Calculated properties

Q: What does r²SCAN+rVV10 give for a surface O atom (bonded to 3 Mo, and to Al of the adsorbate; 0.1 Å above the adsorbate-free surface's top heavy atom) beside intact adsorbed AlMe3 on Mo(110)-(2×1)-O (θ = 1/2, 3-fold hollow sites) (coverage = 0.89/nm2) (remark: at best metastable, as a reacted form is lower)?
A: The shortest bond length O-Mo is 2.09 Å, the longest bond length O-Mo is 2.16 Å and the bond length O-Al (to the adsorbate) is 1.85 Å.